We ran r2SCAN+U on Ca2CoIrO6 in #2 and found that its mean Bader charge (Ca) is 1.62 e, its mean Bader charge (Co) is 1.48 e, its mean Bader charge (Ir) is 2.24 e and its mean Bader charge (O) is -1.16 e.
We ran r2SCAN on Ta3Ni2Pt3 in #71 and found that its interband ε2 (3 eV) is 17 and its interband ε2 (5 eV) is 11.